According to r²SCAN, GePbSn in P3m1 has an electronic density of states near the Fermi level (within about 0.4 eV) of 0.255 states/eV per atom, a polycrystalline shear modulus in the Voigt-Reuss-Hill approximation of 17.95 GPa, a polycrystalline Young's modulus (Hill) of 47.08 GPa, an elastic stiffness constant C11 of 63.22 GPa, an elastic stiffness constant C12 of 31.23 GPa and an elastic stiffness constant C13 of 26.35 GPa.

According to HSE06, P4Si3 in Fd-3m (remark: doubtful) has an electronic density of states near the Fermi level (within about 0.4 eV) of 0.246 states/eV per atom.